Simulation summary

Task: estimate the GGA-PBE result for AgF2H (No. 166).
Answer: calculated direct gap Eg,dir 1.690 eV

Task: estimate the HSE06+D3(BJ) result for a 2D slab of AsSbSTe2 (remark: doubtful).
Answer: ionization potential 6.00 eV